Computed values

At the PBEsol level, a Se-for-C substitution in Ti3ZnCN (P-3m1) (1 in 8) shows a density of states within about 0.4 eV of the Fermi energy of 0.466 states/eV per atom.
At the HISS level, Hf4CN3 (C2/m) shows a density of states within about 0.4 eV of the Fermi energy of 0.214 states/eV per atom.
At the HSE06 level, CoRh7Al8 (Cmmm) (middle pair) shows a density of states within about 0.4 eV of the Fermi energy of 0.202 states/eV per atom.
According to HSE06, Hf6Ta4Ga5Ge (C2) (middle pair) has a density of states within about 0.4 eV of the Fermi energy of 0.296 states/eV per atom.
According to PBEsol, a S-for-O substitution (site 1 of 3) in LiBa5Nb4O15 (R-3m) (1 in 15) has a density of states within about 0.4 eV of the Fermi energy of 0.146 states/eV per atom.
According to AM05, a Ta substitutional (12-fold site) in wolfram (Pm-3n) (1 in 32) has a density of states within about 0.4 eV of the Fermi energy of 0.428 states/eV per atom.
According to PBEsol, RhPd4 (R-3m) has a density of states within about 0.4 eV of the Fermi energy of 1.669 states/eV per atom.
According to PBEsol, Ge substituting for Si (next to 3 Co and 1 Ni) in Hf2CoNiSi2 (R3m) (1 in 8) has a density of states within about 0.4 eV of the Fermi energy of 1.013 states/eV per atom, a spin polarization near EF of -9.16 %, a net spin magnetic moment per cell of 2.227 μB and a highest spin magnetic moment among all atomic sites of 0.294 μB.
At the HSE12 level, a neutral Si antisite on the Fe site in MnFeSi2 (P4/mmm) (32-atom cell) (remark: doubtful: a missing or small moment may come from starting with too little spin, or none) shows a density of states within about 0.4 eV of the Fermi energy of 0.164 states/eV per atom.
At the PBEsol level, YbCu2 (I41/amd) shows a density of states within about 0.4 eV of the Fermi energy of 0.499 states/eV per atom.
At the r2SCAN+SOC level, an In-for-Sb substitution in famatinite Cu3SbS4 (I-42m) (1 in 4) shows a density of states within about 0.4 eV of the Fermi energy of 0.389 states/eV per atom.
At the HSE06 level, a neutral W vacancy (site 3 of 3) in W7Mo5 (Cmmm) (24-atom cell) shows a density of states within about 0.4 eV of the Fermi energy of 0.456 states/eV per atom.
According to LDA, Sb substituting for Ti in Ti2Rh (I4/mmm) (25% Sb) has a density of states within about 0.4 eV of the Fermi energy of 0.817 states/eV per atom.
At the MS2 level, Ti6MoW3Rh2 (I4mm) shows a density of states within about 0.4 eV of the Fermi energy of 0.983 states/eV per atom.
According to r2SCAN, TaMo3Se7Cl (Amm2) (close pair) has a density of states within about 0.4 eV of the Fermi energy of 0.426 states/eV per atom.
At the AM05 level, Pb substituting for Al in Sr2PdZnAl6 (R-3) (1 in 24) shows a density of states within about 0.4 eV of the Fermi energy of 0.321 states/eV per atom.